{"compound": "Au2SnF8", "space_group": "P-1, triclinic", "method": "r2SCAN+rVV10", "electron affinity of an isolated layer [eV]": 7.21, "monolayer thickness between outermost atomic centers [Å]": 3.08, "center-to-center distance between adjacent layers in the bulk [Å]": 4.26, "minimum interatomic separation between neighbouring layers [Å]": 2.74}
{"compound": "TlF (thallous fluoride)", "space_group": "P4/nmm, tetragonal", "method": "r2SCAN+rVV10", "electron affinity of an isolated layer [eV]": 2.13, "monolayer thickness between outermost atomic centers [Å]": 3.19, "monolayer strain on release from the crystal [%]": 0.0, "center-to-center distance between adjacent layers in the bulk [Å]": 6.13, "minimum interatomic separation between neighbouring layers [Å]": 3.71}